Simulation summary

Hf₂ZrN (Cmmm), (100) surface, 9.6 Å slab
functional: SevenNet-l3i5 (machine-learned potential)
specific surface energy: 0.84 J m-2

Sc₃RuCo₂Sn₃ (P6̄2m)
functional: BEEF-vdW
theoretical energy band gap: 0.00 eV

HgZn₄STe₄ (R3m), (112̄0) surface, 4.3 Å slab
functional: DFT (LDA)
ionisation energy: 5.74 eV

LaHCl₂ (R3m), 2D sheet, 3 layers thick
functional: HSE06+D3
theoretical lowest direct bandgap: 5.848 eV

Ba₃LaS₄ (P2/c), (010) surface, 8.7 Å slab
functional: vdW-DF2
remark: doubtful: it includes the strain energy of another functional's geometry
specific surface energy: 0.79 J m-2

SrHOBr (C2/m)
functional: DFT-HSE06
atomic volume: 21.2 Å3/atom

BaZnSn (P6₃/mmc), (112̄0) surface, 7.0 Å slab
functional: DFT-r2SCAN
WF: 3.39 eV

Ru2RhCo3Al6 (P1), Mn substituting for Co (site 1 of 3), 1 in 9
functional: r2SCAN+rVV10
remark: doubtful: it includes the strain energy of another functional's geometry
substitution energy: 0.08 eV

La₂Pd₂Au₃ (C2/m), (001) surface, 6.7 Å slab
functional: DFT-HSE06
remark: doubtful: it includes the strain energy of another functional's geometry
specific surface energy: 1.15 J m-2

Mg2Cd3Se3Te2 (Cm), neutral Te vacancy (next to 1 Cd and 3 Mg), 30-atom cell
functional: PBEsol0
theoretical width of the largest electronic gap close to EF: 1.544 eV
theoretical gap between the highest occupied and lowest unoccupied levels: 1.544 eV

aluminum diboride (P6/mmm), Ga replacing B, on 1 of 48 sublattice sites
functional: DFT-PBEsol
substitution energy: 3.30 eV

TaPt4 (I4/m), (101) surface, 13.3 Å film
functional: DFT-r2SCAN
specific surface energy: 2.30 J m-2

Ga₃Al₃P₄As₂ (Cm)
functional: DFT-r2SCAN
lattice constant a: 14.53 Å
unit-cell parameter b: 3.904 Å
c-axis lattice parameter: 9.322 Å

Nb₂AlC MAX phase, Pt replacing Al, on 1 of 8 sublattice sites
functional: r2SCAN+SOC
remark: doubtful: it includes the strain energy of another functional's geometry
substitution energy: 0.23 eV

Ca₂NiSn₂ (C2/m), As replacing Sn (9-fold site), on 1 of 12 sublattice sites
functional: r2SCAN+rVV10
average DOS within approximately ±0.4 eV of the Fermi level: 0.471 states/eV per atom

RuNi₆Cu (P4/mmm), neutral Cu on the Ru site, 32-site supercell
functional: DFT-r2SCAN
remark: doubtful
total spin magnetic moment of the cell: 19.92 μB